compound, case, theory, remark, segregation energy from its most stable site in bulk Ir (negative if bound) [eV]
"interstitial oxygen impurity in an asymmetric Σ75 coincidence boundary of fcc iridium, (3 4̄ 0)/(2 1̄1 10), 52.2°", "MLFF-screened site, rank 42 out of 132 counting from the most stable, areal solute concentration 0.9 atoms/nm²", GGA-PBEsol, not checked against measurements, -1.06